{"compound": "Al2Ge2TeSe", "space_group": "P2/m", "system": "on the lattice of Al2Si2TeSe", "method": "HSE06 hybrid DFT", "theoretical Eg^dir [eV]": 1.438}